Computed values

Formula	Symmetry	Case	Functional	Remark	Result
α-cristobalite SiO₂(101) surface with 4.9 single silanol groups per nm²	-	band of the O-H stretch of weakly hydrogen-bonded OH bonded to Si (the higher in wavenumber of 2 such; 4 modes per cell) at the reacting site after the step O-MoOCl3* + H2O → O-MoOCl2(OH)* + HCl (earlier: MoOCl4 binds at O-H and loses Cl as HCl), 1.6 nm² cell	PBEsol	such values missed their lab check in r2SCAN+rVV10; the product may have lower forms	harmonic wavenumber (intensity-weighted mean) 3535 cm-1
p(2×2)-O on Ru(0001) at a quarter monolayer in hcp hollows	-	band of the symmetric C-H stretch of CH3 bonded to O (one mode per cell) at the reacting site after the step MeOH → OMe* + H* (MeOH dissociates at a bond to H), 1.0 nm² cell	rev-vdW-DF2	such values missed their lab check in r2SCAN+rVV10; the product may have lower forms	harmonic wavenumber 2928 cm-1
ZrSiO4	I41/amd	P on Si's site, charge +1, D2d symmetry, local vibrational mode: the only one	RPBE at r²SCAN's lattice	its lab check passed, but had no case like this; may lie within the host's longitudinal optical band	harmonic wavenumber 1112 cm-1
OH–Si(111) with one OH on every atop site	-	band of the rock of CH3 bonded to Si (mixed with the antisymmetric Si-C stretch of CH3 bonded to Si; the 2nd highest in wavenumber of 3 such; 2 modes per cell) at the reacting site after the step O-H* + SiMe3(NMe2) → O-SiMe3* + HNMe2, 1.2 nm² cell	PBEsol	an idealized termination; the product may have lower forms	harmonic wavenumber (intensity-weighted mean) 737 cm-1
amorphous HfO₂ surface model (OH coverage = 6.7 nm⁻²)	-	band of the O-H stretch of weakly hydrogen-bonded OH bonded to two Hf (the lower in wavenumber of 2 such; one mode per cell) at the reacting site before the step O-HfCl3* + H2O → O-HfCl2(OH)* + HCl (earlier: HfCl4 binds at O-H and loses Cl as HCl), 1.2 nm² cell	PBEsol	such values missed their lab check in r2SCAN+rVV10; one small patch, and a learned potential made the glass	harmonic wavenumber 3469 cm-1
clean Mo(110)	-	band of the umbrella of CH3 bonded to three Mo (one mode per cell) at the reacting site after the step AlMe3 → AlMe2* + Me*, 1.1 nm² cell	PBEsol	such values missed their lab check in r2SCAN+rVV10; the product may have lower forms	harmonic wavenumber 1187 cm-1
zinc-blende InP	F-43m	Be on In's site next to P on In's site, charge 0, Cs symmetry, local vibrational mode: the 6th highest of 13 found about its light atoms, mostly of atoms other than the defect's Be and P, in a phonon gap	r2SCAN	its lab check passed, but had no case like this; further local modes may be missing	harmonic wavenumber 278 cm-1
GaN	-	(In_{Ga} + Beᵢ) complex, charge +2, Cs symmetry, local vibrational mode: the highest of 5, mainly a stretch of N-Be	PBEsol at r²SCAN's lattice	-	harmonic wavenumber 884 cm-1